Computed values

Compound	Space group	Theory	net spin moment [μB per atom]
AgMnSe2	R3m	BLYP	0.98